Calculated properties

Y9Al3SO2 in P-3m1, [0001] axis strained uniaxially by +1.5% by DFT (PBEsol) => density of states within about 0.4 eV of the Fermi level 0.603 states/eV per atom, energy relative to the unstrained cell 1.606 meV/atom, uniaxial stress, positive in tension 1.474 GPa